First-principles data

vdW-DF-C09 gives ordered Hf₀.₅Ti₀.₅O₂ [#31] (remark: doubtful) a conduction-band effective mass of 1.60 m₀.
rVV10 gives AlBNAs [#187] a conduction-band effective mass of 0.17 m₀.
r²SCAN gives HfO2 [Pca21] (at 10 GPa) a cell parameter a of 5.158 Å, a unit-cell parameter b of 4.947 Å, a lattice parameter c of 4.962 Å, a ρ of 11.04 g/cm3, an average distance from each atom to its closest neighbor of 2.034 Å and a shortest O–X distance (X in the first shell) of 2.007 Å. In experiments on HfO2 (phase not stated) at ambient pressure, the density is 10.01 g/cm³.
GGA-PBEsol predicts that Li2BiNbO6 [R3] has a formation energy from the elements of -1.91 eV atom⁻¹.